| Crystal | Space group | Case | Theory | Remark | Result |
|---|---|---|---|---|---|
| (010) TiSiGe surface | Fdd2 | 10.8 Å thick layer | LDA | - | D(E) averaged from about 0.2 eV below to about 0.2 eV above EF 0.713 states/eV per atom |
| potassium peroxide (KO) | Cmce | (110) facet, 7.2 Å thick layer | r²SCAN+D3(BJ)-ATM | - | calculated Eg (direct) 1.935 eV |
| (100) Sc4SbTe3 surface | I4/mmm | 5.8 Å thick layer | r2SCAN | doubtful | D(E) averaged from about 0.2 eV below to about 0.2 eV above EF 0.668 states/eV per atom |
| Mn2CuAs2O8 | P-1 | - | PET-OMat-S (machine-learned potential) | without LO-TO splitting | highest optical phonon frequency at Γ 818 cm⁻¹ |